- Mg2Cd2Se3Te in C2: WC average electron effective mass 0.13 m_e
- ZnN$_{6}$ in C2, +2.4% biaxial strain in the (010) plane, other dimensions held: r2SCAN (remark: doubtful) average electron effective mass 1.41 m_e
- LiZn$_{2}$GaS$_{4}$ in I-42m: PBEsol average electron effective mass 0.22 m_e
- Pb$_{4}$HgS$_{5}$ in R-3m: vdW-DF (remark: doubtful) average electron effective mass 0.20 m_e
- SbAs7O12 in P1: HSE06+D3(BJ) average electron effective mass 1.09 m_e
- CCl$_{2}$F$_{3}$I in Cmce, +2.4% uniaxial strain along [001]: r2SCAN+D3(BJ) (remark: doubtful) average electron effective mass 3.09 m_e
- Cs4Li3AgTi2Te8 in C2: PBEsol average electron effective mass 1.89 m_e
- InGa$_{7}$Se$_{7}$S in P3m1, at 6 GPa: PBEsol+D3 average electron effective mass 0.32 m_e
- Ge$_{4}$SSe$_{3}$ in Pm, +2% uniaxial strain along [010]: rev-vdW-DF2 average electron effective mass 0.24 m_e
- K$_{2}$CdSiTe$_{4}$ in Fmm2: PBEsol average electron effective mass 0.42 m_e
- TiMnPtAl in F-43m: rSCAN average electron effective mass 0.89 m_e
- BaNb$_{2}$O$_{6}$ (barium metaniobate) in Pmma, +1.6% biaxial strain in the (010) plane, other dimensions held: PBEsol (remark: doubtful: the result may have an error that comes from the set-up or the analysis) average electron effective mass 0.63 m_e
- C$_{4}$H$_{4}$N$_{8}$ in P2$_{1}$/c, at 4 GPa: r2SCAN+D3(BJ) average electron effective mass 1.33 m_e
- Ag$_{4}$SiGeS$_{6}$ in P1: TASK average electron effective mass 0.31 m_e
- RbCrTe$_{2}$O$_{8}$ in P-3: HSE06 average electron effective mass 0.59 m_e
- Ca$_{2}$CdO$_{3}$ in P-3m1: PBEsol+D3(BJ) average electron effective mass 0.38 m_e